1. Sr2Pt2Sb [C2/c]: r²SCAN+rVV10 single-crystal elastic constant C11 121 GPa, single-crystal elastic constant C12 54.4 GPa, single-crystal elastic constant C13 56.4 GPa, single-crystal elastic constant C22 114 GPa, single-crystal elastic constant C23 57.1 GPa, single-crystal elastic constant C33 119 GPa
2. Pd2O3 (palladium(III) oxide) [C2/m]: r2SCAN meta-GGA single-crystal elastic constant C11 265 GPa, single-crystal elastic constant C12 114 GPa, single-crystal elastic constant C13 117 GPa, single-crystal elastic constant C22 318 GPa, single-crystal elastic constant C23 157 GPa, single-crystal elastic constant C33 311 GPa
3. Cs2P2S6 [Immm]: r²SCAN+rVV10 single-crystal elastic constant C11 35.6 GPa, single-crystal elastic constant C12 4.0 GPa, single-crystal elastic constant C13 5.1 GPa, single-crystal elastic constant C22 15.2 GPa, single-crystal elastic constant C23 10.4 GPa, single-crystal elastic constant C33 22.9 GPa
4. vacancy-ordered double perovskite rubidium hexabromotitanate(IV): r²SCAN+rVV10 single-crystal elastic constant C11 25.2 GPa, single-crystal elastic constant C12 13.8 GPa, single-crystal elastic constant C44 12.6 GPa
5. BaCa2Zn6 [P6/mmm]: r2SCAN meta-GGA single-crystal elastic constant C11 75.5 GPa, single-crystal elastic constant C12 34.7 GPa, single-crystal elastic constant C13 30.2 GPa, single-crystal elastic constant C33 34.3 GPa, single-crystal elastic constant C44 15.2 GPa
6. Ag2AuSnTe4 [I-42m]: r²SCAN+rVV10 single-crystal elastic constant C11 57.7 GPa, single-crystal elastic constant C12 46.0 GPa, single-crystal elastic constant C13 47.0 GPa, single-crystal elastic constant C33 59.7 GPa, single-crystal elastic constant C44 16.2 GPa, single-crystal elastic constant C66 14.5 GPa
7. Nb5W4Rh [P4/mmm]: r2SCAN meta-GGA single-crystal elastic constant C11 373 GPa, single-crystal elastic constant C12 191 GPa, single-crystal elastic constant C13 164 GPa, single-crystal elastic constant C33 381 GPa, single-crystal elastic constant C44 54.0 GPa, single-crystal elastic constant C66 66.5 GPa
8. ZrTi5C3 [C2/m]: r2SCAN meta-GGA single-crystal elastic constant C44 86.8 GPa, single-crystal elastic constant C55 126 GPa, single-crystal elastic constant C66 88.9 GPa, single-crystal elastic constant C15 -2.4 GPa, single-crystal elastic constant C25 14.5 GPa, single-crystal elastic constant C35 4.8 GPa
9. Ru2O5 [C2/c]: r2SCAN meta-GGA single-crystal elastic constant C44 172 GPa, single-crystal elastic constant C55 69.3 GPa, single-crystal elastic constant C66 92.4 GPa, single-crystal elastic constant C15 28.3 GPa, single-crystal elastic constant C25 -20.1 GPa, single-crystal elastic constant C35 -16.4 GPa
10. SrCa2MgAg4 [R-3m]: r2SCAN meta-GGA single-crystal elastic constant C11 58.1 GPa, single-crystal elastic constant C12 38.8 GPa, single-crystal elastic constant C13 23.8 GPa, single-crystal elastic constant C33 27.6 GPa, single-crystal elastic constant C44 9.0 GPa, single-crystal elastic constant C14 1.5 GPa
11. Pd5Pt5Al2 [C2/m]: r2SCAN meta-GGA single-crystal elastic constant C46 -0.2 GPa
12. Cs2SbCl6 [I41/amd]: r²SCAN+rVV10 single-crystal elastic constant C11 22.3 GPa, single-crystal elastic constant C12 11.3 GPa, single-crystal elastic constant C13 10.0 GPa, single-crystal elastic constant C44 10.0 GPa, single-crystal elastic constant C66 10.4 GPa
13. Sr2CaMg [P4mm]: r2SCAN meta-GGA single-crystal elastic constant C11 27.4 GPa, single-crystal elastic constant C12 8.5 GPa, single-crystal elastic constant C13 14.0 GPa, single-crystal elastic constant C33 22.5 GPa, single-crystal elastic constant C44 12.8 GPa, single-crystal elastic constant C66 12.5 GPa
14. wolframite-type iron(III) niobate: r²SCAN+U single-crystal elastic constant C11 301 GPa, single-crystal elastic constant C12 162 GPa, single-crystal elastic constant C13 166 GPa, single-crystal elastic constant C22 287 GPa, single-crystal elastic constant C23 126 GPa, single-crystal elastic constant C33 337 GPa
15. NaBeB3O6 [Pna21]: r2SCAN meta-GGA single-crystal elastic constant C11 45.2 GPa, single-crystal elastic constant C12 19.1 GPa, single-crystal elastic constant C13 33.8 GPa, single-crystal elastic constant C22 69.0 GPa, single-crystal elastic constant C23 2.6 GPa, single-crystal elastic constant C33 42.5 GPa
16. ZrAu4 [Pnma]: r2SCAN meta-GGA single-crystal elastic constant C44 27.5 GPa, single-crystal elastic constant C55 42.5 GPa, single-crystal elastic constant C66 30.5 GPa
17. Ba2Cu7(AsO4)6 [P-1]: r2SCAN meta-GGA single-crystal elastic constant C44 38.7 GPa, single-crystal elastic constant C55 46.9 GPa, single-crystal elastic constant C66 37.4 GPa, single-crystal elastic constant C14 3.0 GPa, single-crystal elastic constant C15 -8.1 GPa, single-crystal elastic constant C16 -17.4 GPa
18. SiB3 [Imma]: r2SCAN meta-GGA single-crystal elastic constant C44 122 GPa, single-crystal elastic constant C55 143 GPa, single-crystal elastic constant C66 136 GPa
19. Hf2Pt3Cu [P4mm]: r2SCAN meta-GGA single-crystal elastic constant C11 249 GPa, single-crystal elastic constant C12 177 GPa, single-crystal elastic constant C13 139 GPa, single-crystal elastic constant C33 345 GPa, single-crystal elastic constant C44 68.8 GPa, single-crystal elastic constant C66 125 GPa
20. Rb3BaBi(P2O7)2 [P21]: r2SCAN meta-GGA single-crystal elastic constant C11 53.3 GPa, single-crystal elastic constant C12 25.1 GPa, single-crystal elastic constant C13 22.1 GPa, single-crystal elastic constant C22 74.1 GPa, single-crystal elastic constant C23 26.3 GPa, single-crystal elastic constant C33 52.6 GPa
21. ZrRh2Au [P4/mmm]: r2SCAN meta-GGA single-crystal elastic constant C11 304 GPa, single-crystal elastic constant C12 157 GPa, single-crystal elastic constant C13 164 GPa, single-crystal elastic constant C33 311 GPa, single-crystal elastic constant C44 122 GPa, single-crystal elastic constant C66 120 GPa
22. Ca2Au4AlSi3 [P-4m2]: r2SCAN meta-GGA single-crystal elastic constant C11 157 GPa, single-crystal elastic constant C12 55.6 GPa, single-crystal elastic constant C13 86.3 GPa, single-crystal elastic constant C33 157 GPa, single-crystal elastic constant C44 42.3 GPa, single-crystal elastic constant C66 31.8 GPa
23. Y3Rh2Cu [P4/mmm]: r2SCAN meta-GGA single-crystal elastic constant C11 136 GPa, single-crystal elastic constant C12 91.1 GPa, single-crystal elastic constant C13 70.3 GPa, single-crystal elastic constant C33 149 GPa, single-crystal elastic constant C44 35.7 GPa, single-crystal elastic constant C66 33.5 GPa
24. HfAuIn [F-43m]: r2SCAN meta-GGA single-crystal elastic constant C11 186 GPa, single-crystal elastic constant C12 94.9 GPa, single-crystal elastic constant C44 71.5 GPa
25. Pd5Ge [C2/m]: r2SCAN meta-GGA single-crystal elastic constant C46 17.1 GPa
26. Fe4Al [I4/m]: r2SCAN meta-GGA (remark: elastically unstable) single-crystal elastic constant C16 -87.8 GPa
27. ordered Ta1.5Nb1.5B2 [Amm2]: r2SCAN meta-GGA single-crystal elastic constant C11 478 GPa, single-crystal elastic constant C12 140 GPa, single-crystal elastic constant C13 138 GPa, single-crystal elastic constant C22 486 GPa, single-crystal elastic constant C23 164 GPa, single-crystal elastic constant C33 487 GPa
28. CuC4N10H10Br2 [P-1]: r²SCAN+rVV10 single-crystal elastic constant C24 -1.8 GPa, single-crystal elastic constant C25 4.7 GPa, single-crystal elastic constant C26 -6.8 GPa, single-crystal elastic constant C34 -8.5 GPa, single-crystal elastic constant C35 -5.4 GPa, single-crystal elastic constant C36 2.9 GPa
29. Ba3SrCa2Te6 [C2/m]: r²SCAN+rVV10 single-crystal elastic constant C46 -5.3 GPa
30. ScRh3B [Pm-3m]: r2SCAN meta-GGA single-crystal elastic constant C11 419 GPa, single-crystal elastic constant C12 111 GPa, single-crystal elastic constant C44 79.6 GPa
31. Ta3WRu2 [Imma]: r2SCAN meta-GGA single-crystal elastic constant C44 106 GPa, single-crystal elastic constant C55 137 GPa, single-crystal elastic constant C66 110 GPa
32. ScZr3Zn8 [R3m]: r2SCAN meta-GGA single-crystal elastic constant C11 200 GPa, single-crystal elastic constant C12 62.5 GPa, single-crystal elastic constant C13 59.4 GPa, single-crystal elastic constant C33 202 GPa, single-crystal elastic constant C44 66.7 GPa, single-crystal elastic constant C14 -3.1 GPa